CsMn2Cd2P3 (space group R3m)
functional: a learned potential, which relaxed it where DFT didn't
MLIP equilibrium volume V0: 24.17 Å^3/atom
MLIP formation energy of the MLIP-relaxed structure: -0.327 eV per atom
ΔE_hull from MLFF-only structural relaxation: 129 meV/atom

Li4Gd2O5 (space group I4/mmm)
functional: a learned potential, which relaxed it where DFT didn't
MLIP equilibrium volume V0: 10.94 Å^3/atom
MLIP formation energy of the MLIP-relaxed structure: -2.615 eV per atom
ΔE_hull from MLFF-only structural relaxation: 257 meV/atom